Calculated properties

BiGaSe3 (Pm)
functional: HSE06+D3
volume: 27.1 Å³ per atom

HfZr5N5 (C2/m)
functional: r2SCANh
volume: 13.0 Å³ per atom